According to SevenNet-0 (machine-learned potential), ZrHfCa2Ge2O10 in P-1 (remark: doubtful: the cell and its end members may not have kept one structure) has an energy of mixing from CaHfGeO5 and CaZrGeO5 in the C2/c structure of -0.859 meV/atom.